Compound, System, Theory, Remark, Ga 2p3/2 XPS binding energy referred to the vacuum level of the surface before adsorption and calibrated to a single measured peak [eV]
a-InGaZnO4 (6.9 OH/nm²), "surface Ga atom (bonded to 3 O, and to F of the adsorbate; 1.2 Å below the adsorbate-free surface's top heavy atom) beside reacted HF (split into F (on Ga) and H (on O)), coverage 0.86 per nm²", PBEsol ΔSCF on r2SCAN+rVV10 geometries, "its lab check passed, but had no case like this; one small patch, and a learned potential made the glass; the surface is metastable, as it has a lower form; its calibration, in a metal, may not carry over; other products may be lower", 1122.12